{"compound": "K2PtCl4", "space_group": "P4/mmm", "method": "HSE06", "calculated width of the largest electronic gap close to E_F [eV]": 3.401, "calculated highest occupied to lowest unoccupied eigenvalue gap [eV]": 3.401}
{"compound": "ordered In0.75Ga0.25P0.25Sb0.75", "space_group": "Amm2", "system": "neutral indium-on-gallium antisite defect, periodic cell with 32 atoms", "method": "mBJ", "calculated width of the largest electronic gap close to E_F [eV]": 0.331, "calculated highest occupied to lowest unoccupied eigenvalue gap [eV]": 0.331}
{"compound": "CdMnCl4", "space_group": "C2/m", "system": "sheet, 2 layers", "method": "r²SCAN", "electron affinity χ [eV]": 3.79}
{"compound": "AgCl", "space_group": "P63mc", "system": "(10-10) surface, 7.3 Å film", "method": "HSE06@PBE", "electron affinity χ [eV]": 4.43, "experimental value": "AgCl (Fm-3m): electron affinity = 3 eV"}
{"compound": "Hf2CN", "space_group": "P-1", "system": "molybdenum-on-hafnium substitution (next to 2 C and 4 N), site fraction 1/16", "method": "PBEsol", "electronic density of states near the Fermi level (within about 0.4 eV) [states/eV per atom]": 0.219}
{"compound": "ordered MgGe0.5Si0.5O3", "space_group": "R3", "system": "neutral germanium vacancy, periodic cell with 40 atoms", "method": "PBEsol", "average nearest-neighbor outward relaxation at the defect site [Å]": 0.193, "displacement d_max of the most displaced host atom [Å]": 0.332}
{"compound": "Sb2Te3", "space_group": "R-3m", "system": "atomically thin sheet, number of layers: 3", "method": "PBE+D3(BJ)", "average nearest-neighbor distance ⟨d_NN⟩ [Å]": 3.023, "height difference Δz between the highest and lowest atoms [Å]": 27.39, "average spacing between neighboring layers [Å]": 10.01}
{"compound": "ordered Mg2.5Zn0.5Al", "space_group": "Amm2", "method": "PBEsol", "remark": "doubtful", "alloy formation enthalpy from the Amm2 parent compounds Mg5Al3 and Mg5Zn3 [meV atom⁻¹]": 9.736}
{"compound": "LaAu", "space_group": "Cmcm", "system": "yttrium-on-lanthanum substitution, site fraction 1/12", "method": "vdW-DF-C09", "remark": "doubtful: it includes the strain energy of another functional's geometry", "energy of substitution [eV]": -0.18}
{"compound": "TiSi2O6", "space_group": "C222", "system": "neutral oxygen vacancy (next to 2 Si), 36-site supercell, all Δμ = 0 relative to the elemental phases", "method": "PBE", "remark": "doubtful", "defect formation energy [eV]": 5.45}
{"compound": "ordered Hf0.5Zr0.25Ti0.25O2", "space_group": "P2/m", "method": "PBEsol", "formation energy [eV per atom]": -3.37}
{"compound": "WZ InP", "system": "(10-10) face, d_slab = 10.8 Å", "method": "PBEsol+D3", "electron affinity χ [eV]": 4.27, "experimental value": "InP (zinc blende, F-43m): electron affinity = 4.38 eV (300 K)"}